First-principles data

PBEsol ΔSCF on HSE06 geometries predicts that a Si atom (bonded to 1 O at 1.63 Å, 1 F at 1.64 Å and 2 Si at 2.33 to 2.34 Å; bonded to the added F; 1.3 Å into the Si from the interface) at a regular Si-Si bond with added 2 F (charge 0; 1.3 Å into the Si from the interface) in a stack of (001) silicon with a nitrided SiO2 dielectric (remark: atoms' shifts narrowly missed their lab check; one small model of the interface; the frozen core made Si's shifts 12% too large in test molecules) has an EB(Si 2p, with defect) − EB(Si 2p, same atom without defect) of 0.94 eV, an initial-state term of ΔEB(Si 2p) relative to the same atom in the defect-free model of 0.53 eV and a final-state (screening) contribution to the Si 2p binding energy shift relative to the same atom in the defect-free structure of 0.41 eV.